Simulation summary

## clean NiSi(010) (Pnma setting, b the shortest axis), surface Ni atom (bonded to 4 Si, and to Si of the adsorbate; level with the adsorbate-free surface's top heavy atom) beside reacted Si2H6 (split into H4Si2 (on Ni) and 2 × H (on Si)), at a coverage of 0.89/nm²
r2SCAN ΔSCF on r2SCAN+rVV10 geometries results
remark: its lab check passed, but had no case like this; the thin slab distorts; the surface is metastable, as it has a lower form; its calibration, in a metal, may not carry over; other products may be lower
Ni 2p3/2 binding energy (referenced to the Fermi level, calibrated to one measured line): 853.35 eV

## clean NiAl(110) slab, surface Ni atom (bonded to 6 Al and 4 Ni, and to C of the adsorbate; 0.1 Å below the adsorbate-free surface's top heavy atom) beside intact adsorbed COS, at a coverage of 1.08/nm²
RPBE ΔSCF on r2SCAN+rVV10 geometries results
remark: its lab check passed, but had no case like this; at best metastable, as a reacted form is lower
Ni 2p3/2 binding energy (referenced to the Fermi level, calibrated to one measured line): 853.04 eV
XPS chemical shift of Ni 2p3/2 from the substrate component: 0.17 eV